Simulation summary

According to DFT (r2SCAN), Fe5Ga [Cmmm] (-1.6% biaxial strain in the (001) plane) has a density of states within about 0.2 eV of the Fermi level of 0.531 states/eV per atom, a spin polarisation near the Fermi level of -34.75 %, a largest spin moment on one atom of 2.799 μB, an energy relative to the unstrained cell of 2.857 meV/atom and a mean in-plane stress, positive in tension of -2.310 GPa.
At the DFT (PBEsol) level, Li3NaTe2 [P-4m2] shows an elastic Debye temperature of 236.1 K.